Computed values

At the transition-state theory on r2SCAN+rVV10 with PBEsol's prefactor level, the Ir monomer at an A step (square microfacet) on Rh(111) (remark: this method missed its lab check on barriers; the adatom is metastable, as it's lower once it enters or rearranges the surface; the slab's magnetism may be an artefact) shows a k$_{hop}$,down per path (T = 25 °C) of 8.5 s⁻¹, a k$_{hop}$,down per path (T = 100 °C) of 1600 s⁻¹, a k$_{hop}$,down per path (T = 250 °C) of 640000 s⁻¹ and a k$_{hop}$,down per path (T = 400 °C) of 1.8e+07 s⁻¹. At the transition-state theory on PBEsol level, a single Ru adatom at an W-decorated B step of Ru(0001) (triangular microfacet, W in every third edge site) (remark: the same calculation in r2SCAN+rVV10 missed its lab check on barriers; the added element's arrangement is assumed) shows a k$_{hop}$,down per path (T = 25 °C) of 0.14 s⁻¹, a k$_{hop}$,down per path (T = 100 °C) of 66 s⁻¹, a k$_{hop}$,down per path (T = 250 °C) of 74000 s⁻¹ and a k$_{hop}$,down per path (T = 400 °C) of 3.6e+06 s⁻¹. According to transition-state theory on PBEsol, a single Cu adatom at a close-packed step, with Mn in every second site of its edge, of Cu(100) (remark: the same calculation in r2SCAN+rVV10 missed its lab check on barriers; the added element's arrangement is assumed) has a k$_{hop}$,down per path (T = 25 °C) of 0.045 s⁻¹, a k$_{hop}$,down per path (T = 100 °C) of 29 s⁻¹, a k$_{hop}$,down per path (T = 250 °C) of 46000 s⁻¹ and a k$_{hop}$,down per path (T = 400 °C) of 2.7e+06 s⁻¹. According to transition-state theory on r2SCAN+rVV10, a lone molybdenum adatom at a close-packed step on Mo(110) whose edge has tantalum in every second site (remark: this method missed its lab check on barriers; the slab's magnetism may be an artefact; the added element's arrangement is assumed) has a k$_{hop}$,down per path (T = 25 °C) of 2.3e-24 s⁻¹, a k$_{hop}$,down per path (T = 100 °C) of 4.3e-17 s⁻¹, a k$_{hop}$,down per path (T = 250 °C) of 8.7e-09 s⁻¹ and a k$_{hop}$,down per path (T = 400 °C) of 0.00035 s⁻¹. At the transition-state theory on RPBE with PBEsol's prefactor level, a single Ir adatom at a B-type step on Ir(111) with Ni in every other edge site (remark: the same calculation in r2SCAN+rVV10 missed its lab check on barriers; the adatom is metastable, as it's lower once it enters or rearranges the surface; the added element's arrangement is assumed) shows a k$_{hop}$,down per path (T = 25 °C) of 0.00087 s⁻¹, a k$_{hop}$,down per path (T = 100 °C) of 1.1 s⁻¹, a k$_{hop}$,down per path (T = 250 °C) of 3400 s⁻¹ and a k$_{hop}$,down per path (T = 400 °C) of 300000 s⁻¹. At the transition-state theory on RPBE with r2SCAN+rVV10's prefactor level, an Ag self-adatom at a close-packed step on Ag(100) (remark: the same calculation in r2SCAN+rVV10 missed its lab check on barriers) shows a k$_{hop}$,down per path (T = 25 °C) of 100000 s⁻¹, a k$_{hop}$,down per path (T = 100 °C) of 3.1e+06 s⁻¹, a k$_{hop}$,down per path (T = 250 °C) of 1.5e+08 s⁻¹ and a k$_{hop}$,down per path (T = 400 °C) of 1.3e+09 s⁻¹.